Computed values

## amorphous Ge30As7S35Te28
r2SCAN+rVV10 results
remark: a learned potential made the glass
material density: 4.10 g/cc

## Co86B7Zr7 glass
r²SCAN results
remark: a learned potential made the glass
material density: 8.50 g/cc